First-principles data

PBE gives Sc2InAlN4 in Cm (at 2.5 GPa) an ε_s of 44.
PBEsol gives t-hafnium oxide (under +1.5% shear between [001] and [100]) an ε_s of 59. In the lab, unstrained HfO2 (phase not stated) shows a static permittivity of 25 (bulk value).
r2SCAN+D4 predicts that AcBr3 in P63/m has an ε_s of 8.
PBE predicts that Sc2GaN3 in P-3m1 has an ε_s of 52.
r2SCAN+D3(BJ) predicts that ScInN2 in Pmn21 (+2.4% uniaxial strain along [001]) has an ε_s of 12.
PBEsol predicts that ceria (CeO2) (biaxially strained by -1% in the (111) plane) has an ε_s of 27. When unstrained CeO2 (Fm-3m) is measured, the static permittivity is 26 (bulk).
PBEsol gives GaAl2N3 in P3m1 (uniaxial [0001] strain of +1%) an ε_s of 9.
PBE predicts that hexagonal yttrium oxide in P-3m1 has an ε_s of 22. As measured, Y2O3 (Ia-3) has a static permittivity of 15 (gate dielectric).